Computed values

compound	space group	theory	shortest Ac–X distance (X in the first shell) [angstrom]	longest Ac–X distance (X = first-shell neighbor) [angstrom]
Ac4SiGeI4	P2/m	rev-vdW-DF2	3.177	3.413